At the the Bethe-Salpeter equation (on r2SCAN's bands) level, Rb(AsF3)(BF4) (P1) (gap: G0W0) shows a binding energy of the lowest singlet exciton by the Bethe-Salpeter equation of 2.840 eV, a height of the first bright exciton above the lowest singlet of 0.000 meV, a separation of the lowest singlet from the first that isn't dark of 0.000 meV, a total oscillator strength of the first bright exciton of 1.60 per nm³, a best-polarised oscillator strength of the first bright exciton of 4.8 per nm³ and a height of the lowest singlet exciton above the lowest triplet of 1950.1 meV. According to r2SCAN, CNiY (P4₂/mmc, no. 131) has a volume of 15.1 Å³ per atom. According to PBEsol, F₃Pb (R3̄, no. 148) has a theoretical least direct gap of 2.48 eV. At the r2SCAN level, xenotime-type AsLuO₄ shows a density of 6.86 g/cm³ and an energy above competing phases of -210 meV/atom.